crystal & symmetry & case & method & remark & result \\
\hline
Rh6SnSb & Fm-3m & neutral Sn vacancy, 32-atom cell & DFT-r2SCAN & - & average outward movement of the atoms coordinating the defect site -0.043 Å; largest displacement magnitude among host-lattice atoms 0.043 Å \\
delafossite CuInO2 & - & Lu(In), 1-in-7 replacement & DFT-r2SCAN & - & substitution energy E_sub -4.77 eV \\
WReS4 & P-1 & sheet, 2 layers & HSE06+D3(BJ) & - & ionization energy 6.12 eV \\
MgTi5Ni6 & C2/m, monoclinic & neutral V(Ti) (site 1 of 3), 24-atom supercell, referenced to the pure elements & DFT-HSE06 & doubtful: it includes the strain energy of another functional's geometry & E_form 0.77 eV \\